Simulation summary

crystal & symmetry & method & result \\
\hline
intermetallic Zr$_{2}$Co$_{2}$Au & #127 & r2SCAN & log moment slope with log volume 1.73; hydrostatic bulk modulus 146 GPa \\
BaCa3Ni2 & C2/m & r2SCAN+rVV10 & log moment slope with log volume 1.75; hydrostatic bulk modulus 18.3 GPa \\
intermetallic Y$_{2}$CoAl$_{3}$ & #194 & r2SCAN & log moment slope with log volume 2.20; hydrostatic bulk modulus 86.9 GPa \\
intermetallic SrNi$_{3}$Au$_{2}$ & #191 & r2SCAN & log moment slope with log volume 2.27; hydrostatic bulk modulus 109 GPa \\
lanthanum cobalt ruthenium boride (LaCoRu$_{2}$B$_{2}$) & #65 & r2SCAN & log moment slope with log volume 4.70; hydrostatic bulk modulus 204 GPa \\
zirconium cobalt silicide (ZrCo$_{4}$Si$_{2}$) & #136 & r2SCAN & log moment slope with log volume 1.93; hydrostatic bulk modulus 177 GPa \\
intermetallic MnIr$_{3}$Al$_{2}$ & #164 & r2SCAN & log moment slope with log volume 0.45; hydrostatic bulk modulus 240 GPa \\
ordered ZrVGe$_{0.5}$Si$_{0.5}$ & #99 & r2SCAN & log moment slope with log volume 12.8; hydrostatic bulk modulus 143 GPa \\
cobalt nickel antimonide (CoNi$_{6}$Sb) & #123 & r2SCAN & log moment slope with log volume 0.79; hydrostatic bulk modulus 195 GPa \\
nickel palladium selenide (Ni$_{5}$PdSe$_{8}$) & #216 & r2SCAN & log moment slope with log volume 8.58; hydrostatic bulk modulus 92.4 GPa \\
intermetallic Sc$_{4}$ZrRh & #12 & r2SCAN & log moment slope with log volume 4.47; hydrostatic bulk modulus 74.6 GPa \\
intermetallic NbFe$_{4}$Sn & #216 & r2SCAN & log moment slope with log volume 0.92; hydrostatic bulk modulus 159 GPa \\
intermetallic La$_{2}$MnPd$_{9}$ & #123 & r2SCAN & log moment slope with log volume 0.20; hydrostatic bulk modulus 128 GPa \\
Ba12Zn6Al & Im-3 & r2SCAN & log moment slope with log volume 1.01; hydrostatic bulk modulus 14.0 GPa \\
Ta3MnAl2C & Fd-3m & r2SCAN & log moment slope with log volume 1.80; hydrostatic bulk modulus 200 GPa \\
intermetallic Fe$_{15}$Ni & #221 & r2SCAN & log moment slope with log volume 0.37; hydrostatic bulk modulus 199 GPa \\
MgTi$_{2}$FeIr$_{2}$Al$_{2}$ & #115 & r2SCAN & log moment slope with log volume 2.73; hydrostatic bulk modulus 165 GPa \\
intermetallic Mn$_{6}$FeCo & #123 & r2SCAN & log moment slope with log volume 0.72; hydrostatic bulk modulus 112 GPa \\
lanthanum aluminum germanide (La$_{5}$Al$_{2}$Ge) & #140 & r2SCAN & log moment slope with log volume 9.54; hydrostatic bulk modulus 46.0 GPa \\
strontium iron gold phosphide (SrFeAuP) & #129 & r2SCAN & log moment slope with log volume 0.89; hydrostatic bulk modulus 68.8 GPa \\
V$_{4}$CSe$_{5}$ & #12 & r2SCAN & log moment slope with log volume 1.03 \\
intermetallic SrY$_{3}$Ru & #194 & r2SCAN & log moment slope with log volume 0.00; hydrostatic bulk modulus 32.4 GPa \\
intermetallic CoIr$_{2}$Zn & #160 & r2SCAN & log moment slope with log volume 0.76; hydrostatic bulk modulus 254 GPa \\
Sr5Ga2Bi & I4/mcm & r2SCAN & log moment slope with log volume -0.12; hydrostatic bulk modulus 27.2 GPa \\